Sc6TeO12 (R-3), temperature: 300 / Boltzmann equation in PET-MAD, on a structure that the potential relaxed and DFT didn't / fractional contribution of the wave-like channel to κ<sub>ph</sub> at T = 300 K from the BTE using a machine-learning potential (MLP): 20.32 % / Γ<sub>4ph</sub>/Γ<sub>total</sub> of heat-carrying modes (300 K, BTE, ML potential): 6.0 % / Λ<sub>50</sub> at 300 K (phonon BTE, MLIP): 5.2 nm / κ<sub>L</sub> along a at 300 K (MLIP, BTE): 2.63 W m-1 K-1 / b-axis lattice thermal conductivity at 300 K (machine-learned interatomic potential, phonon BTE): 2.63 W m-1 K-1 / c-axis phonon thermal conductivity κ<sub>ph</sub> at T = 300 K (Boltzmann transport equation, MLFF): 3.27 W m-1 K-1